We ran r²SCAN+U on CrWO₄F₂ (P1) and found that its G is 61.5 GPa and its Young's modulus E is 125 GPa.
We ran r2SCAN on SrLaScO₄ (Cmc2₁) and found that its formation energy per atom is -3.6 eV atom⁻¹.